| Formula | Space group | Method | ε1 at 633 nm | ε″(633 nm) |
|---|---|---|---|---|
| As₃Cu₄GeSr₂ | P4̄m2, No. 115 | DFT (r2SCAN) | 1.9 | 5.1 |